According to LAK on r²SCAN geometries, an O atom (bonded to 2 In and 2 Zn; 3.54 Å from the defect) at interstitial H (charge -1; as a hydroxyl; nearest metals Zn at 2.4 Å, In at 2.7 Å, Zn at 2.8 Å, In at 2.9 Å and In at 2.9 Å) in amorphous InGaZnO4 with a low mass density of 5.24 g cm⁻³ (remark: such values missed their lab check; a learned potential made the glass; it may ionize in a larger cell; metals trap two of the electrons, and in HSE06 such forms are almost never as stable as charge +1; the sign means little, as η is near 1) has a ¹⁷O QCC (C_Q) of 1.70 MHz.